## InGaZnO4 in a low-density amorphous state at 5.53 g/cm³, O atom (bonded to 1 In, 1 Ga and 1 Zn; 3.07 Å from the defect) at interstitial H (charge -1; as H on metal; nearest metals Zn at 1.7 Å, Ga at 1.8 Å, Zn at 2.2 Å, Ga at 2.9 Å and Ga at 3.1 Å)
r²SCAN results
remark: such values missed their lab check; a learned potential made the glass; usually not the lowest form at this charge
quadrupole coupling C_Q of ¹⁷O: 4.22 MHz
field-gradient asymmetry η: 0.62

## amorphous InGaZnO_x (In/Ga/Zn molar ratio 10/1/1), O atom (bonded to 2 In, 1 Ga and 1 Zn at 1.83 to 2.33 Å), defect-free, melt-quenched sample 2
HSE06 on r2SCAN geometries results
remark: such values missed their lab check; a learned potential made the glass
quadrupole coupling C_Q of ¹⁷O: 3.61 MHz